Calculations on a free-standing (101) slab of polar orthorhombic (Pca21) HfO2 with 8 cation layers (polar axis c, 1×2 cell, with 3 × (F⁻ added on the positive face and O replaced by F on the negative face) per 73 Å² cell) with PBEsol on r2SCAN+rVV10 geometries (remark: not checked against measurements; includes the effect of the field from its faces' net charge; the bare film is only metastable) yield an energy change relative to the clean slab per surface charge pair added, with HF uptake and H2O release (negative if favourable) of -3.354 eV.

With one-shot HSE06 on r2SCAN+rVV10 orbitals and geometries, we obtain for a free-standing (100) slab of polar orthorhombic (Pca21) Hf0.5Zr0.5O2 with 4 cation layers (polar axis c, Hf and Zr in alternate planes, with 2 × (O replaced by 2 F) on each face per 26 Å² cell) (remark: not checked against measurements; the bare film is only metastable) an E(products) − E(reactants) per O replaced by 2 F when the clean slab reacts with HF and liberates H2O of -1.988 eV and an ionisation energy change ΔIE from the bare film (bulk band-edge reference, two-face average) of 1.62 eV.